We ran PET-MAD-S 1.6+D3(BJ) (machine-learned potential) on a neutral S_i center in tetragonal Ga2SSe2 (I4_1md, tetragonal) (50-atom supercell, referenced to the pure elements) and found that its formation enthalpy is 0.23 eV. When a neutral Si vacancy in CaPdAlSi2 (I-4m2) (45-atom cell, from the pure elements) is calculated with vdW-DF-cx (remark: doubtful: it includes the strain energy of another functional's geometry), the formation enthalpy is 1.18 eV.